Crystal  Symmetry  System  Method  Remark  Defect formation energy [eV]
hP12-WB<sub>2</sub>  No. 194  neutral tungsten vacancy (VW), supercell size: 48 atoms, chemical potential limit: B-rich  DFT-PBEsol  doubtful  1.30
RbMg<sub>4</sub>ScAs<sub>4</sub>  No. 10  neutral scandium-on-magnesium antisite defect (ScMg) (7-fold site), 30-atom cell, chemical potentials of the pure elements  SevenNet-0 (machine-learned potential)  -  -1.17
Ti5CP4  C2/m  neutral Ti vacancy (site 3 of 3), 30-atom cell, from the pure elements  optB88-vdW  doubtful: it includes the strain energy of another functional's geometry  3.94
VCoNiSi<sub>3</sub>  No. 160  neutral cobalt-on-silicon antisite defect (Co<sub>Si</sub>) (next to 3 Co and 1 Ni), 24-atom cell, chemical potentials of the pure elements  LAK  doubtful: it includes the strain energy of another functional's geometry  1.94
CaGaGeH  No. 156  neutral hydrogen vacancy (VH), 36-atom cell, chemical potentials of the pure elements  LAK  doubtful: it includes the strain energy of another functional's geometry  0.54
TaWCN  No. 25  neutral nitrogen-on-carbon antisite defect (NC), 32-atom cell, chemical potentials of the pure elements  DFT (r2SCAN)  doubtful: it includes the strain energy of another functional's geometry  -0.92
ordered In<sub>1.5</sub>Al<sub>0.5</sub>O<sub>3</sub>  No. 146  neutral hydrogen interstitial (H<sub>i</sub>), 40-atom cell, chemical potentials of the pure elements  vdW-DF-C09  doubtful: it includes the strain energy of another functional's geometry  0.97
SrCuP  No. 194  neutral phosphorus vacancy (VP), 24-atom cell, chemical potentials of the pure elements  DFT-PBEsol  -  3.67
FeB-type TiSi  -  neutral titanium vacancy (VTi), supercell size: 32 atoms, chemical potential limit: Si-rich  PET-OMAD-S (machine-learned potential)  -  1.48
TiSnS<sub>3</sub>Se  No. 156  neutral tin interstitial (Sn<sub>i</sub>), 24-atom cell, chemical potentials of the pure elements  DFT (r2SCAN)  doubtful: it includes the strain energy of another functional's geometry  1.29
ordered InP<sub>0.5</sub>As<sub>0.5</sub>  No. 115  neutral indium interstitial (In<sub>i</sub>), 32-atom cell, chemical potentials of the pure elements  DFT (r2SCAN)  doubtful: it includes the strain energy of another functional's geometry  3.05
IrMoO<sub>5</sub>  No. 38  neutral iridium vacancy (VIr), 28-atom cell, chemical potentials of the pure elements  DFT-PBE  doubtful: it includes the strain energy of another functional's geometry  1.49
MoCoSi  F-43m  neutral Si vacancy, 24-atom cell, from the pure elements  DFT-PBE  -  1.99
ordered PbZr<sub>0.5</sub>Ti<sub>0.5</sub>O<sub>3</sub>  No. 99  neutral lead vacancy (VPb) (site 2 of 2), 30-atom cell, chemical potentials of the pure elements  DFT-PBEsol  -  4.89
ordered Hf<sub>0.5</sub>Zr<sub>0.5</sub>SiO<sub>4</sub>  No. 119  neutral silicon vacancy (VSi) (site 2 of 2), 36-atom cell, chemical potentials of the pure elements  DFT-PBEsol  -  15.40
NbZrO<sub>4</sub>  No. 115  neutral oxygen vacancy (VO) (10-fold site), 24-atom cell, chemical potentials of the pure elements  DFT-PBE  doubtful: it includes the strain energy of another functional's geometry  4.66
Al<sub>3</sub>PAs<sub>2</sub>  No. 156  neutral phosphorus vacancy (VP), biaxial ε<sub>∥</sub> = +1.2% in (0001) ({111} in cubic indices), 24 atoms/cell, μ<sub>i</sub> from the pure elements  DFT-PBEsol  -  3.84
C49 ZrSi<sub>2</sub>  -  neutral silicon vacancy (VSi) (next to 4 Si and 4 Zr), supercell size: 54 atoms, chemical potential limit: Si-rich  DFT (r2SCAN)  -  1.37
TiSiN<sub>2</sub>O  No. 1  neutral titanium vacancy (VTi), 30-atom cell, chemical potentials of the pure elements  MACE-MPA-0 (machine-learned potential)  -  9.87
Li<sub>2</sub>AuCd  No. 225  neutral cadmium-on-gold antisite defect (CdAu), 32-atom cell, chemical potentials of the pure elements  PET-OMat-S (machine-learned potential)  -  0.83
ordered Sn<sub>0.75</sub>Ge<sub>0.25</sub>O<sub>2</sub>  No. 47  neutral oxygen vacancy (VO) (site 3 of 4), 24-atom cell, chemical potentials of the pure elements  DFT (r2SCAN)  -  4.61
LaAlO<sub>3</sub>  No. 140  neutral lanthanum vacancy (VLa), 40-atom cell, chemical potentials of the pure elements  DFT-PBE  -  11.88
NbN  No. 109  neutral nitrogen vacancy (VN), supercell size: 36 atoms, chemical potential limit: N-rich  DFT-PBE  -  4.05
ordered MoS<sub>1.5</sub>Te<sub>0.5</sub>  No. 156  neutral copper interstitial (Cu<sub>i</sub>), 24-atom cell, chemical potentials of the pure elements  PET-OMat-S+D3(BJ) (machine-learned potential)  -  0.64
alpha-quartz SiO<sub>2</sub>  -  neutral oxygen vacancy (VO), supercell size: 27 atoms, chemical potential limit: Si-rich  PET-OMat-S (machine-learned potential)  -  1.12
Ga2NAs  P3m1  neutral N vacancy (site 2 of 2), 32-atom cell, from the pure elements  MACE-MPA-0 (machine-learned potential)  -  1.72
Ba<sub>2</sub>SbI  No. 156  neutral iodine vacancy (VI), 36-atom cell, chemical potentials of the pure elements  DFT-PBEsol  -  3.65
CuAu-ordered In<sub>0.5</sub>Ga<sub>0.5</sub>Sb  -  neutral gallium-on-indium antisite defect (GaIn), 32-atom cell, chemical potentials of the pure elements  DFT (LDA)  doubtful  -0.08
wurtzite AlP  No. 186  neutral phosphorus-on-aluminum antisite defect (PAl), supercell size: 48 atoms, chemical potential limit: P-rich  DFT-PBE  doubtful: it includes the strain energy of another functional's geometry  1.61
ordered Mg<sub>0.5</sub>Zn<sub>0.5</sub>Te  No. 156  neutral magnesium vacancy (VMg), 36-atom cell, chemical potentials of the pure elements  DFT-PBEsol  -  3.38
In2Al3As2Sb3  Cm  neutral As-on-In antisite (next to 4 Sb), 30-atom cell, from the pure elements  DFT-PBEsol  -  1.09
Ga<sub>4</sub>As<sub>3</sub>N  No. 215  neutral gallium vacancy (VGa), 32-atom cell, chemical potentials of the pure elements  AM05  doubtful: it includes the strain energy of another functional's geometry  2.46